## B2H6Ra (space group #160)
r2SCAN meta-GGA results
lowest optical phonon at the zone centre (negative if imaginary): 109.7 cm⁻¹
mean electronic relative permittivity: 3.044
long-wavelength refractive index (mean over directions): 1.745
birefringence (extraordinary less ordinary index): -0.021